Simulation summary

CoNi3Ga4Ge4 [I-42m] (-3.6% uniaxial strain along [110]) was studied in TASK, where its calculated band gap equals 0.0 eV.
Ba3In2P4 [C2/c, no. 15] was studied in DD-r²SCANH, where its calculated band gap equals 2.1 eV.
SrSnO3 [Imma, no. 74] (+6.75% shear strain between [001] and [100]) was studied in r2SCAN meta-GGA, where its calculated band gap equals 2.6 eV. When SrSnO3 (Pnma) is measured, the optical gap is 3.88 eV (298 K, direct allowed transition, undoped, UV-visible absorption).
ordered Mg0.75Cd0.25Ge2 [R-3m, no. 166] was studied in AM05, where its calculated band gap equals 0.0 eV.